Computed values

tetragonal magnesium metagermanate (MgGeO$_{3}$) [I4/mcm, tetragonal]; DFT-PBE; electron effective mass m*: 0.29 m₀
B6As5N [P31m]; DFT-PBE; electron effective mass m*: 0.34 m₀
hexagonal InAlO$_{3}$ [P6$_{3}$/mmc, hexagonal], -1% biaxial strain in the (10-10) plane; DFT (LDA); electron effective mass m*: 0.28 m₀
orthorhombic Ti$_{2}$N$_{2}$O [Cmc2$_{1}$, orthorhombic], +2% uniaxial strain along [100]; GLLB-SC (remark: doubtful: the k-points may have missed a band edge, or a crossing of bands); electron effective mass m*: 1.07 m₀
Sc3InN4 [R-3m]; DFT-PBEsol; electron effective mass m*: 0.42 m₀
M'-type yttrium orthotantalate, +1% uniaxial strain along [010]; DFT-PBEsol (remark: doubtful: the k-points may have missed a band edge, or a crossing of bands); electron effective mass m*: 1.79 m₀
orthorhombic strontium zirconium trioxide [Pnma, orthorhombic], +1.5% uniaxial strain along [010]; DFT-PBEsol; electron effective mass m*: 0.64 m₀
trigonal Ca$_{3}$SnI$_{8}$ [P3m1, trigonal], +1% biaxial strain in the (0001) plane; rev-vdW-DF2; electron effective mass m*: 0.41 m₀